DFT results

We ran GLLB-SC on trigonal ScGe<sub>2</sub>SbS<sub>5</sub> (space group P3m1) (remark: doubtful) and found that its mean electron mass is 0.78 electron masses. When orthorhombic GeSi<sub>3</sub>O<sub>8</sub> (space group Cmmm) is calculated with DFT-PBE, the mean electron mass is 0.40 electron masses.